delafossite copper gallium oxide, +1% equibiaxial strain in (10-10), other strain components zero by r2SCAN → strain energy Es 3.259 meV/atom, mean in-plane stress (negative in compression) 4.674 GPa